Computed values

formula & space group & case & theory & remark & result \\
\hline
CuKMgO2 & P2/c, #13 & - & PBEsol & - & enthalpy of formation -1.6 eV atom⁻¹ \\
chalcopyrite CuAlSe2 & I-42d & - & PBEsol & - & Voigt–Reuss–Hill shear modulus 29.58 GPa; aggregate Young's modulus Y (VRH) 78.26 GPa; C11 98.33 GPa; C12 60.06 GPa; C13 61.86 GPa \\
Cr3Mn2RuTa2 & Pmmm, #47 & - & PBEsol & doubtful & cell volume per atom 13 Å³ per atom \\
Se6SrZn5 & C2/m, #12 & - & HSE12 & - & computed min. direct gap 2.343 eV \\
Cu2CdSiTe4 & Ama2 & +2.25% shear strain between [100] and [010] & HSE06 & - & computed min. direct gap 1.237 eV; hole effective mass mh* harmonically averaged over directions 0.259 m_0; strain-induced change in total energy 0.688 meV per atom; τ 0.345 GPa \\
Bi2O6SrTi & R3, #146 & under an applied pressure of 3 GPa & SG4 & - & hole effective mass mh* harmonically averaged over directions 2.705 m_0 \\
AlIn3Br12 & C2 & +1.6% biaxial strain in the (100) plane & PET-MAD-S 1.6+D3(BJ) (machine-learned potential) & - & cell volume per atom 31 Å³ per atom \\
LaRu2GeSi & I4mm & +0.75% biaxial strain in the (001) plane & HLE17 & - & density of states N(E) averaged over approximately EF ± 0.2 eV 0.540 states/eV per atom \\